DFT results

transgranular (lattice) diffusion of Co in fcc Cu by PBEsol (remark: the same calculation in r2SCAN missed its lab check) => energy penalty for substitutional occupancy by Co relative to its most stable state there 0.00 eV, relative energy of the substitutional Co–vacancy pair on Cu sites, referenced to the most stable Co state there 1.25 eV